Computed values

NiPt4Al [Cmmm] was studied in DFT-r2SCAN, where its mean Bader charge on nickel atoms equals 0.34 e, its mean Bader charge on platinum atoms equals -0.65 e and its mean Bader charge on aluminum atoms equals 2.25 e.
Within DFT-r2SCAN, BiCrO4Cl [C2/m] is found to have a mean Bader charge on bismuth atoms of 2.08 e, a mean Bader charge on chromium atoms of 2.21 e, a mean Bader charge on chlorine atoms of -0.58 e and a mean Bader charge on oxygen atoms of -0.93 e.
Within r2SCAN+rVV10, CaAu2Br8 [I422] is found to have a mean Bader charge on calcium atoms of 1.59 e, a mean Bader charge on gold atoms of 0.56 e and a mean Bader charge on bromine atoms of -0.34 e.
Within DFT-r2SCAN, TiCuGe [P-62m] is found to have a mean Bader charge on titanium atoms of 1.32 e, a mean Bader charge on copper atoms of -0.27 e and a mean Bader charge on germanium atoms of -1.05 e.